Formula	Symmetry	Case	Method	Remark	Result
gas-phase reaction WF6 + cyclo[NHSiH2NHSiH2] → W(NHSiH2NHSiH2F)F5	-	second reactant: a molecular model of a silazane ring of two Si; surface modeled: silicon nitride	r2SCAN-D4//ωB97X-D3(BJ)	not checked against measurements; a structure keeps a stray imaginary mode	activation enthalpy at 298 K relative to the separated reactants on the singlet surface -3.6 kJ mol⁻¹
loss of Cl⁻ from MoCl2Br3 on gas-phase electron attachment to leave neutral MoClBr3	-	-	r2SCAN-D4//ωB97X-D3(BJ)	not checked against measurements	thermodynamic threshold (T = 0 K) -1.56 eV
diamond (C)	-	C self-interstitial paired with substitutional Si, charge state -2	r²SCAN	such values missed their lab check	initial-state C 1s BE shift vs. pristine bulk (one atom, 2.6 Å from defect center) -2.71 eV; initial-state C 1s BE shift vs. pristine bulk (one atom, 2.8 Å from defect center) -2.99 eV; average change in carbon 1s binding energy from its perfect-crystal value for 2 atoms 3.0 Å from the defect center (initial-state approximation) -1.65 eV; average change in carbon 1s binding energy from its perfect-crystal value for 2 atoms 3.1 Å from the defect center (initial-state approximation) -1.72 eV
Ti	P63/mmc	interstitial C, most stable site, C next to 6 Ti	r²SCAN	-	C vibrational energy ħω (lowest of three modes, frozen host lattice) 72 meV; ħω_2 of C in the frozen host (ω1 ≤ ω2 ≤ ω3) 72 meV; energy of the highest of the three local vibrational modes of C in a frozen host lattice 75 meV
RhAl	Pm-3m	Zr on Rh's site at the antiphase boundary on (110), R = 1/2[1-11], after in-plane sliding away from the ideal structure	r²SCAN	not checked against measurements	ΔE_seg (site adjacent to the fault plane, nearest position, negative = segregation favored) -1.453 eV
a free-standing (001) film of 6 cation layers cut from tetragonal (P42/nmc) Hf0.5Zr0.5O2	-	indexed on a 3.6 × 3.6 × 5.2 Å cell, Hf and Zr in alternate planes, with 2 NH3 taken up on each face per 26 Å² cell	r2SCAN+rVV10	not checked against measurements; it may have no barrier to the lower form; sensitive to the arrangement of H; only metastable; the k-mesh can miss a band edge	depth of the bulk conduction band minimum below the mean vacuum level of the two faces -0.12 eV
O substituting for As near the interface of Al2O3 with As-terminated In0.5Ga0.5As(001)	-	4.4 Å inside the In0.5Ga0.5As from interface 1, where its top As-terminated (001) surface meets Al2O3	HISS	one site in one model; a metastable level in HSE06; the same calculation in HSE06 missed its lab check	thermodynamic charge transition level ε(+1/0) referenced to the In0.5Ga0.5As valence band maximum 0.79 eV
4H-SiC(000-1) with bilayer-height steps and H termination away from the reaction site	-	reaction SiH3* → SiH2* + H* (decomposition of an adsorbed fragment; the group's H moves to a surface Si atom that is two bonds from its site) at two neighbouring atoms of a step's edge (Si-SiH3 and bare Si), periodic surface cell, 2.62 nm²	r2SCAN+rVV10	-	change in activation barrier due to zero-point energy -0.10 eV; zero-point energy correction to the reaction energy -0.02 eV
the aqueous cleavage of the Si-C bond of Si(OH)F2-CH3 (a cluster model of a low-k organosilicate) by HF2⁻	-	3 further explicit waters, etchant at 1 mol/L, associative path	r2SCAN-D4/SMD//B3LYP-D4	this method missed its lab check	Gibbs free energy of the reactant complex relative to the separated reactants at 25 °C 13.5 kJ mol⁻¹; ΔG‡(TS1) vs. separated reactants (Si–F formation, 25 °C) 27.9 kJ mol⁻¹; G_rel of the 1st intermediate (adduct, T = 25 °C, referenced to separated reactants) 11.7 kJ mol⁻¹; G_rel of the second TS (H transfer and Si–F bond formation, 25 °C, zero at the isolated reactants) 63.8 kJ mol⁻¹; ΔG of the second intermediate vs. separated reactants (adduct, 25 °C) 58.8 kJ mol⁻¹; Gibbs free energy of TS3 (3 H transfers) relative to the separated reactants at 25 °C 64.4 kJ mol⁻¹
CH3C(CH2)N* → CH3C(CH)N* + H* on Co(0001)	-	-	r2SCAN+rVV10//rev-vdW-DF2	the same calculation in rev-vdW-DF2 missed its lab check	activation energy (Ea) relative to the adsorbed reactant state 0.71 eV
bare Al(100) following fluorine adsorption, 6.3 × 10¹⁴ cm⁻² F added	-	reaction HF(g) → F(surface) + 1/2 H2(g), 1.27 nm^2 surface supercell	RPBE//r2SCAN+rVV10	r2SCAN+rVV10 missed its lab check; a rebuilt layer, which a real surface needn't reach	mean reaction energy between zero coverage and this coverage -1.48 eV
CH3 adsorbed on Ni(111)	-	-	RPBE//rev-vdW-DF2	the same calculation in rev-vdW-DF2 missed its lab check	adsorbate binding energy (negative = attractive) -1.49 eV; formation energy (reference species: CH4(g), H2(g)) 0.88 eV
the reaction TiHCl3* + H* → TiCl3* + H2* on Al-terminated Al3Ti(110)	-	-	harmonic transition-state theory on RPBE//rev-vdW-DF2	the saddle is only one stage's, and another may be higher; DFT didn't follow the whole path	log10(kf/s⁻¹) at 200 °C, per site at unit coverages 5.1; log10(kf/s⁻¹) at 300 °C, per site at unit coverages 6.6; log10(kf/s⁻¹) at 400 °C, per site at unit coverages 7.6; log10(k_rev/s⁻¹) at 300 °C, per site at unit coverages 5.5
bare Mo(110) surface	-	reaction [C6H5N]H* + MoO2Cl2 → [C6H5N]MoO2Cl* + HCl at a full inhibitor layer of aniline (bound by aniline → C6H6N* + ½ H2; 2.6 per nm²), at a gas pressure of 10 Pa, in a 1.54 nm² simulation cell	transition-state theory on optB88-vdW//r2SCAN+rVV10	not checked against measurements; the adsorbed precursor is ionized, so this holds only at about one per cell; with estimated vibrations	log10 of the net turnover frequency in s⁻¹ at 250 °C, neglecting competing reactions -6.5; log10 of the net turnover frequency in s⁻¹ at 400 °C, neglecting competing reactions -5.3; log10 of the net turnover frequency in s⁻¹ at 550 °C, neglecting competing reactions -4.5
SiCl4 adsorbate on a clean RuAl(110) substrate	-	coverage 1.00 per nm², reacted: split into SiCl2 (on Ru) and 2 × Cl (on Al and Ru), 2 Si-Cl bonds opened	vdW-DF2	the same calculation in r2SCAN+rVV10 missed its lab check; other products may be lower	ΔE_ads, reactive, from the gas phase (exothermic < 0) -1.94 eV
a-Si2N2O slab carrying 1.7 NH2, 3.4 OH and 3.4 NH per nm² of surface	-	etch step (*NH)2(*O)SiF + H2O(g) → (*NH)(*O)SiF(OH) + *NH2 (H2O breaking the Si-N back bond), reactant geometry at the Si center: r(Si-F) = 1.59 Å, r(Si-O) = 1.64 Å, r(Si-N) = 1.69, 1.71 Å, the 1.71 Å bond dissociates, in-plane cell area 1.18 nm²	HSE06-D3(BJ)//r2SCAN+rVV10	its edge-sharing tetrahedra may be unusually reactive; one patch of a glass that a learned potential made; one site of one small amorphous model; the surface is metastable, as it has a lower form	calculated energy gap Eg of the thin slab with its surface states after reaction, before product desorption 5.21 eV
bare Cu(111) surface	-	reaction [C6H5N]H* + Hf(NO3)4 → [C6H5N]Hf(NO3)3* + HNO3 at a full inhibitor layer of aniline (bound by aniline → C6H6N* + ½ H2; 5.4 per nm²), simulation cell cross-section 1.48 nm²	rev-vdW-DF2//r2SCAN+rVV10	not checked against measurements; a lower path may exist; from a constrained structure, not a true saddle	ETS − E(separated reactants) 7.59 eV; barrier height measured from the adsorbed state 8.06 eV
gamma-InSe	R3m	interstitial O atom, μi = μi(pure element) for every species	r2SCAN+rVV10 with HSE06 band edges	a lower state may be missing; not checked against measurements	E_form (EF at midgap) -1.83 eV; energetically most favorable charge state, Fermi level halfway between VBM and CBM 0.00 e
InGaZnO4	P2/m	W incorporated on the In sublattice paired with N incorporated on the O sublattice, ordered cation arrangement, most stable geometry at each charge q	DD-r2SCAN	the supercell may bias an open shell's anisotropy; not checked against measurements	lowest eigenvalue of the elastic dipole tensor in charge state +1, with the Fermi level at the VBM (positive for lattice expansion) -3.9 eV; middle principal elastic dipole moment at charge +1, Fermi level at VBM (sign convention: positive expands the crystal) -3.5 eV; most positive principal value of the elastic dipole tensor for charge state +1, Fermi level pinned at the VBM (positive for an expansive defect) 5.1 eV
θ-CuAl2(001) slab with one Ag atom substituted at the Cu site 1.0 Å below its Al-terminated surface	-	-	rev-vdW-DF2	this method missed its lab check on pure metals	E_sub (Ag replacing Cu, solid Ag and Cu as references) 0.40 eV; segregation energy relative to the equivalent site 3.5 Å below the surface (negative if this site is favored) -0.33 eV
interstitial Sb in amorphous Si3N4	-	q = +2, midgap Fermi level, mean over the most stable site in each supercell	PBEsol on r2SCAN geometries	not checked against measurements; a learned potential made the glass; the guest binds to a flaw of the glass in some cells	formation energy in the Sb-rich limit (bulk Sb reference) 3.75 eV; incorporation energy relative to an isolated Sb atom 0.65 eV
bare NiSi(010), in the setting Pnma, whose b is the shortest axis	-	C atom (bonded to 3 F and C) of intact adsorbed CF3COOH, coverage 0.89 per nm²	r2SCAN+rVV10	the thin slab distorts; the surface is metastable, as it has a lower form; at best metastable, as a reacted form is lower	d_C-F 1.34 Å; bonded C–C distance 1.53 Å; perpendicular height above the outermost heavy atom of the adsorbate-free substrate 2.9 Å
bare Ir(111) surface	-	reaction OH* → O* + H* (ligand's decomposition on a metal; following H2O → OH* + H), periodic surface cell, 1.02 nm²	RPBE//r2SCAN+rVV10	not checked against measurements	energy change of the reaction -0.16 eV
α-AlF3	-	interstitial O atom	DD-RSH-CAM	a lower state may be missing; the guest may have taken a host atom's site; this method missed its lab check	lowest stable charge state -2 e